DFT results

| crystal | space group | theory | cell volume per atom [Å³/atom] |
|---|---|---|---|
| K3Sr2Ca2Bi3F20 | Cmm2 | r²SCAN | 16.0 |
| OsIn2Ga intermetallic | P42/mnm | r2SCAN+rVV10 | 20.9 |